DFT results

Task: estimate the r2SCAN+rVV10 result for a free-standing (100) film of 6 cation layers cut from monoclinic (P21/c) ZrO2 (with 1 × (O added as a peroxide) on each face per 28 Å² cell) (remark: not checked against measurements).
Answer: average nearest-neighbour bond length in cation plane 1 counted inwards from the surface (mean of upper and lower faces) 2.131 angstrom, average nearest-neighbour bond length in cation plane 2 counted inwards from the surface (mean of upper and lower faces) 2.139 angstrom and average nearest-neighbour bond length in cation plane 3 counted inwards from the surface (mean of upper and lower faces) 2.144 angstrom

Q: What does r2SCAN+rVV10 give for an unsupported (100) nanosheet comprising 3 cationic layers of t-HfO$_{2}$ (P42/nmc) (indexed on a 3.6 × 3.6 × 5.2 Å cell, bare) (remark: not checked against measurements; the film left that phase as it relaxed, and what it became depends on the search)?
A: The average nearest-neighbour bond length in cation plane 1 counted inwards from the surface (mean of upper and lower faces) is 2.070 angstrom and the average nearest-neighbour bond length in cation plane 2 counted inwards from the surface (mean of upper and lower faces) is 2.097 angstrom.

Q: What does r2SCAN+rVV10 give for an isolated slab with 12 metal-atom layers built from bulk ferroelectric Pca21 Hf$_{0.5}$Zr$_{0.5}$O$_{2}$ in the (101) orientation (polar axis c, Hf and Zr in alternate planes, with 1 × (F⁻ added on the positive face and O replaced by F on the negative face) per 37 Å² cell) (remark: not checked against measurements)?
A: The layer-averaged bond length for cation layer 1 (layer 1 at the positive polar face) is 2.065 angstrom, the layer-averaged bond length for cation layer 2 (layer 1 at the positive polar face) is 2.162 angstrom, the layer-averaged bond length for cation layer 3 (layer 1 at the positive polar face) is 2.152 angstrom, the layer-averaged bond length for cation layer 4 (layer 1 at the positive polar face) is 2.143 angstrom, the layer-averaged bond length for cation layer 5 (layer 1 at the positive polar face) is 2.141 angstrom and the layer-averaged bond length for cation layer 6 (layer 1 at the positive polar face) is 2.140 angstrom.